According to HSE06, Nb_{Si} in α-quartz silicon(IV) oxide (charge 0, spin 1/2, about C2 symmetry, nucleus: O with 1 Si at 1.61 Å and 1 Nb at 1.89 Å, 1.89 Å from the atom with the most spin, mean of 2 alike) has an isotropic hyperfine interaction with the oxygen-17 nucleus of 2.06 MHz, an electron–nuclear dipolar coupling constant T for ¹⁷O (A∥ = A_iso + 2T) of -7.26 MHz, an electric quadrupole interaction constant eQV_zz/h of O-17 of -3.08 MHz, an asymmetry parameter η of 0.67, a spin density integrated over the atom's Voronoi cell of 0.054 electrons and a spin-up minus spin-down p occupation in the atom's PAW sphere of 0.021 electrons.
At the DD-PBE0 on HSE06 geometries level, the C_{O}-H_{i} associate in baddeleyite-type hafnium(IV) oxide (charge 0, spin 1/2, on the O site with 3 Hf at a mean 2.08 Å, about C1 symmetry, nucleus: O with 3 Hf at 2.05 to 2.13 Å, 2.86 Å from the atom with the most spin) (remark: this charge is never the stable one) shows an isotropic hyperfine interaction with the oxygen-17 nucleus of -11.8 MHz, an electron–nuclear dipolar coupling constant T for ¹⁷O (A∥ = A_iso + 2T) of -5.07 MHz, an electric quadrupole interaction constant eQV_zz/h of O-17 of -0.75 MHz and a spin density integrated over the atom's Voronoi cell of 0.035 electrons.